oxidation of SiF3-SiH3 (a cluster analogue of silicon) at its Si-Si linkage by H2O2 plus HCl in aqueous media, stepwise oxidation mechanism, with 3 additional explicit waters, etchant as a preformed complex at 1 M / ωB97M-V/SMD//B3LYP-D4 (remark: this method missed its lab check) / complexation free energy at 25 °C (reactant complex minus separated reactants) 22.1 kJ mol⁻¹ / Gibbs free energy of the intermediate (adduct) relative to the separated reactants at 25 °C 50.8 kJ mol⁻¹ / relative Gibbs energy of transition state 2 (separated reactants = 0), formation of 2 Si–O bonds, cleavage of Si–Si and O–O, 25 °C 64.1 kJ mol⁻¹ / product-complex free energy at 25 °C, referenced to the free reactants -517.5 kJ mol⁻¹
wet-etch step in which aqueous HF2⁻ breaks the Si-H bond of the silicon model cluster SiH(SiH3)F-H, explicit solvation by 3 further H2O, 1 mol dm⁻³ etchant, by an associative mechanism / DLPNO-CCSD(T)/CBS//B3LYP-D4 plus ωB97M-V/SMD solvation (remark: this method missed its lab check) / complexation free energy at 25 °C (reactant complex minus separated reactants) 27.6 kJ mol⁻¹ / Gibbs free energy of the intermediate (adduct) relative to the separated reactants at 25 °C 15.4 kJ mol⁻¹ / Gibbs energy of the second transition state relative to the separated reactants (Si-O forms, Si-H breaks and H transfer, 25 °C) 60.9 kJ/mol / product-complex free energy at 25 °C, referenced to the free reactants -92.4 kJ mol⁻¹
Si(OSiH3)3-H + H2SO5 reaction in water oxidizing the Si-H bond (cluster model of silicon's native oxide), stepwise oxidation mechanism, with 3 additional explicit waters, etchant as a preformed complex at 1 M / ωB97M-V/C-PCM//B3LYP-D4 (remark: this method missed its lab check) / complexation free energy at 25 °C (reactant complex minus separated reactants) 40.9 kJ mol⁻¹ / Gibbs free energy of the intermediate (adduct) relative to the separated reactants at 25 °C 89.6 kJ mol⁻¹ / ΔG(TS2) relative to separated reactants at 25 °C, H–O forms, Si–H breaks, O–O breaks and 2 H transfers 135.1 kJ mol⁻¹ / product-complex free energy at 25 °C, referenced to the free reactants -434.4 kJ mol⁻¹
breaking of the silicon–germanium bond of Si(OH)3-GeH3, a cluster mimicking SiGe, by the F⁻ anion with the NH4⁺ cation in water, 3 additional explicit water molecules, 1 M preassociated etchant, associative pathway / ωB97M-V/SMD//B3LYP-D4 (remark: this method missed its lab check) / complexation free energy at 25 °C (reactant complex minus separated reactants) 15.4 kJ mol⁻¹ / Gibbs free energy of the first transition state (Si-F bond formation) relative to the separated reactants at 25 °C 29.6 kJ mol⁻¹ / Gibbs free energy of the first intermediate (adduct) relative to the separated reactants at 25 °C 21.6 kJ mol⁻¹ / Gibbs energy of the Si–Ge cleavage transition state (TS2) at 25 °C measured from the reactants at infinite separation 32.1 kJ mol⁻¹ / ΔG of the second intermediate vs. separated reactants (bond broken, new group bound to the center, 25 °C) 6.2 kJ mol⁻¹ / relative Gibbs energy of the third transition state (hydrogen transfer, 25 °C, separated reactants = 0) 17.5 kJ mol⁻¹